Computed values

B2GP-PLYP-D3(BJ)//ωB97X-D3(BJ) predicts that the dissociation of gaseous Te(NCO)2 into Te(NCO) and NCO (remark: not checked against measurements) has a bond dissociation energy D_0 of 2.59 eV. r2SCAN-D4//ωB97X-D3(BJ) predicts that the Se + S dissociation channel of the isolated SeS molecule (remark: not checked against measurements) has a bond dissociation energy D_0 of 4.14 eV. CCSD(T)//ωB97X-D3(BJ) gives the gas-phase bond fission of CH2ClCH2Cl yielding CH2ClCH2 + Cl (parent molecule: 1,2-dichloroethane) (remark: not checked against measurements) a bond dissociation energy D_0 of 3.53 eV. B2GP-PLYP-D3(BJ)//ωB97X-D3(BJ) gives the gas-phase bond fission of BCl2(NH2) yielding BCl(NH2) + Cl (remark: not checked against measurements) a bond dissociation energy D_0 of 5.10 eV. B2GP-PLYP-D3(BJ)//ωB97X-D3(BJ) gives the dissociation of gaseous Se(OH)2 into Se(OH) and OH (remark: not checked against measurements) a bond dissociation energy D_0 of 2.81 eV. CCSD(T)//ωB97X-D3(BJ) gives the gas-phase bond fission of SiClI3 yielding SiClI2 + I (remark: not checked against measurements) a bond dissociation energy D_0 of 2.84 eV. PBE0-D3(BJ)//ωB97X-D3(BJ) gives the gas-phase dissociation Ru(allyl)(CO)2 → Ru(CO)2 + allyl (remark: not checked against measurements) a bond dissociation energy D_0 of 3.14 eV. PBE0-D3(BJ)//ωB97X-D3(BJ) gives the dissociation of gaseous HC3N into C2H and CN (parent molecule: cyanoacetylene) (remark: not checked against measurements) a bond dissociation energy D_0 of 6.82 eV. ωB97M-V//ωB97X-D3(BJ) predicts that the gas-phase dissociation TeMe(NHMe) → Te(NHMe) + CH3 (remark: not checked against measurements) has a bond dissociation energy D_0 of 2.13 eV. B2GP-PLYP-D3(BJ)//ωB97X-D3(BJ) gives the gas-phase dissociation Ti(iPr)(OMe)3 → Ti(iPr)(OMe)2 + OCH3 (remark: not checked against measurements) a bond dissociation energy D_0 of 4.63 eV. r2SCAN-D4//ωB97X-D3(BJ) predicts that the gas-phase dissociation TiCl3(NSi2H6) → TiCl3 + NSi2H6 (remark: not checked against measurements) has a bond dissociation energy D_0 of 3.82 eV. ωB97M-V//ωB97X-D3(BJ) predicts that the gas-phase dissociation TaCpCl4 → TaCpCl3 + Cl (remark: not checked against measurements) has a bond dissociation energy D_0 of 3.27 eV. B2GP-PLYP-D3(BJ)//ωB97X-D3(BJ) predicts that the gas-phase dissociation MoCp2Cl → MoCpCl + Cp (remark: not checked against measurements) has a bond dissociation energy D_0 of 3.84 eV. r2SCAN-D4//ωB97X-D3(BJ) predicts that the gas-phase dissociation Al(NEtMe2) → Al + NEtMe2 (remark: not checked against measurements) has a bond dissociation energy D_0 of 0.72 eV. CCSD(T)//ωB97X-D3(BJ) predicts that the gas-phase dissociation EtCOOH → CH2C(O)OH + CH3 (parent molecule: propionic acid) (remark: not checked against measurements) has a bond dissociation energy D_0 of 3.68 eV. B2GP-PLYP-D3(BJ)//ωB97X-D3(BJ) gives the gas-phase dissociation ZnEtBr → ZnBr + C2H5 (remark: not checked against measurements) a bond dissociation energy D_0 of 2.83 eV. r2SCAN-D4//ωB97X-D3(BJ) gives the gas-phase dissociation ZrF(NH2) → Zr(NH2) + F (remark: not checked against measurements; a ground state's spin is unsure) a bond dissociation energy D_0 of 6.86 eV. B2GP-PLYP-D3(BJ)//ωB97X-D3(BJ) gives the gas-phase dissociation GeHMe2Cl → GeHMeCl + CH3 (remark: not checked against measurements) a bond dissociation energy D_0 of 3.38 eV. ωB97M-V//ωB97X-D3(BJ) gives the gas-phase dissociation ZnEt(SiMe3) → ZnEt + SiMe3 (remark: not checked against measurements) a bond dissociation energy D_0 of 2.90 eV. ωB97M-V//ωB97X-D3(BJ) predicts that the gas-phase dissociation Hhfac → CF3C(OH)CHCO + CF3 (parent molecule: hexafluoroacetylacetone (enol)) (remark: not checked against measurements) has a bond dissociation energy D_0 of 3.81 eV. r2SCAN-D4//ωB97X-D3(BJ) predicts that the gas-phase bond fission of ZrF4(NH3) yielding ZrF3(NH3) + F (remark: not checked against measurements) has a bond dissociation energy D_0 of 6.74 eV. PBE0-D3(BJ)//ωB97X-D3(BJ) gives the gas-phase dissociation ZnMe(Me-amd) → ZnMe + Me-amd (Me-amd: N,N'-dimethylacetamidinato) (remark: not checked against measurements) a bond dissociation energy D_0 of 3.52 eV. r2SCAN-D4//ωB97X-D3(BJ) predicts that the gas-phase bond fission of WCl4 yielding WCl3 + Cl (remark: not checked against measurements) has a bond dissociation energy D_0 of 4.02 eV. r2SCAN-D4//ωB97X-D3(BJ) gives the gas-phase dissociation SnH2Et → SnH2 + C2H5 (remark: not checked against measurements) a bond dissociation energy D_0 of 1.50 eV.